First-principles data

Crystal & Space group & System & Theory & Remark & Result \\
\hline
MoOCl₄ & I4 & N on the O site (N(O)), on 1 of 4 sublattice sites & HSE06+D3(BJ) & - & total magnetization of the cell 1 μB; largest atomic spin magnetic moment 0.275 μB \\
Ca3Ag2Al7 & R-3m & Cd substituting for Ag, 1 in 8 & r2SCAN+SOC & - & substitution energy 0.39 eV \\
KHTe & P1 & I on the Te site (I(Te)) (6-fold site), on 1 of 12 sublattice sites & DFT-r2SCAN & - & theoretical energy gap between occupied and unoccupied states 0.000 eV \\
(1 0 0)-oriented PdAu₂Zn₆ surface & C2/m & t_film = 8.3 Å & DFT-PBEsol & - & surface energy σ 1.31 J/m2 \\
Ti3Ta & Imm2 & (100) surface, 5.6 Å film & DFT-PBEsol & - & surface energy σ 2.22 J/m2 \\
(1 1 0)-oriented Heusler TaCo₂Ga surface & - & t_film = 8.3 Å & MS-B86bl & - & density of states within about 0.2 eV of the Fermi energy 0.538 states/eV per atom; spin polarization around the Fermi energy 10.24 %; largest atomic spin magnetic moment 0.999 μB \\
Si-III & - & substitutional Bi (Bi(Si)), doped with 6.25% bismuth & DFT-r2SCAN & - & theoretical energy gap between occupied and unoccupied states 0.000 eV \\
Cr2CoGe & F-43m & - & DFT-PBEsol & doubtful & bulk modulus B0 202 GPa \\
(1 0 0)-oriented PtB surface & I4/mmm & t_film = 7.6 Å & HISS+SOC & - & work function Φ 5.13 eV \\
SiC₂N₄ & Pn3̄m & Mo on the Si site (Mo(Si)), on 1 of 8 sublattice sites & DFT-HSE06 & - & substitution energy 3.21 eV \\
Ti7Cu3Al4 & P4mm & - & MACE-MPA-0 (machine-learned potential) & - & E_form -0.27 eV per atom \\
RaHfS₃ & Pm & neutral Hf self-interstitial (Hfᵢ), cell size N_atoms = 30 & TASK & doubtful: the moment doesn't fit the electron count, so bands are partly filled on this k-mesh & total magnetization of the cell 1.194 μB; largest atomic spin magnetic moment 0.707 μB \\
BaSrRhGe & R3m & Hf on the Sr site (Hf(Sr)), on 1 of 7 sublattice sites & SG4 & doubtful & substitution energy 0.67 eV \\
Cu₃TeS₃F & R3m & Al on the Te site (Al(Te)), on 1 of 4 sublattice sites & r2SCAN+SOC & - & substitution energy -3.87 eV \\
(0001)-oriented CoNi₂Al₄ surface & R3̄m & t_film = 12.9 Å & HISS & - & density of states within about 0.2 eV of the Fermi energy 0.119 states/eV per atom \\
CrCu₇ & Fm3̄m & vanadium on the Cr site, on 1 of 4 sublattice sites & PBEsol+DMFT & - & largest paramagnetic-state d-shell local moment at long times 4.042 μB; maximum short-time (τ = 0) d-shell moment 4.162 μB \\
ScFe₄Ga & F4̄3m & Cu on the Fe site (Cu(Fe)), on 1 of 16 sublattice sites & DFT-r2SCAN & - & lattice parameter a 6.918 Å; avg. dopant–NN distance (6 neighbors) 2.484 Å; lattice volume change on a per-atom basis -0.115 % \\
Ti3Cu3O & Fd-3m & Bi substituting for Ti, 1 in 12 & optPBE-vdW & - & density of states within about 0.4 eV of the Fermi energy 0.843 states/eV per atom \\
(1 1 0)-oriented TaCuZn₂ surface & P4mm & t_film = 4.0 Å & r2SCAN+D3(BJ) & - & surface energy σ 2.05 J/m2 \\
GaAl₂BN₄ & I4̄ & Zn on the Ga site (Zn(Ga)), on 1 of 5 sublattice sites & DFT (LDA) & doubtful: the moment doesn't fit the electron count, so bands are partly filled on this k-mesh & theoretical widest gap in the density of states around EF 3.029 eV; theoretical energy gap between occupied and unoccupied states 0.000 eV \\
V₇Ni₆ & R3̄m & Fe on the vanadium site (Fe(V)) (6-fold site), on 1 of 28 sublattice sites & DFT-HSE06 & - & substitution energy 1.65 eV \\
(112̄0)-oriented Ag₃Al₄ surface & R3̄m & t_film = 4.4 Å & DFT-r2SCAN & doubtful: the cells may differ in a second way, such as a distortion that only some of them made, so their differences needn't come from the stated change & density of states within about 0.2 eV of the Fermi energy 0.210 states/eV per atom \\
Ta₃Cu & Pm3̄n & - & DFT-PBEsol & - & density of states within about 0.4 eV of the Fermi energy 1.119 states/eV per atom \\
HfCoIn₅ & P4/mmm & - & HISS & - & density of states within about 0.4 eV of the Fermi energy 0.334 states/eV per atom \\
CsCaSbBr6 & P312 & (11-20) surface, 3.7 Å film & DFT-HSE06 & - & IP 6.83 eV \\
Hg₅O₄Cl₂ & Ibam & S on the O site (S(O)), on 1 of 16 sublattice sites & r2SCANh & - & theoretical widest gap in the density of states around EF 1.349 eV; theoretical energy gap between occupied and unoccupied states 1.349 eV \\
NbNiSn & F4̄3m & - & DFT-PBEsol & - & mean atomic volume 17.4 Å3/atom \\
SrInAlGe₂ & P3m1 & Ga on the Al site (Ga(Al)), on 1 of 9 sublattice sites & DFT-PBEsol & - & density of states within about 0.4 eV of the Fermi energy 0.153 states/eV per atom \\
ordered Mg₀.₅Zn₁.₅LaIn₂ & P4̄m2 & neutral In-on-Zn antisite (In(Zn)) (4-fold site), cell size N_atoms = 30 & DFT-PBEsol & - & density of states within about 0.4 eV of the Fermi energy 0.331 states/eV per atom \\
(1 0 0)-oriented CaFe₂SiP surface & I4mm & t_film = 3.9 Å & DFT-PBEsol & - & work function Φ 3.92 eV \\
Sr₂Nb₂O₇ & C2/m & neutral O-site vacancy (V(O)) (2-fold site), 33-site supercell, all Δμ = 0 relative to the elemental phases & SevenNet-l3i5 (machine-learned potential) & - & formation energy 5.88 eV \\
CuGeAsTe & R3m & Si substituting for As, 1 in 7 & DFT-PBEsol & - & density of states within about 0.4 eV of the Fermi energy 0.277 states/eV per atom \\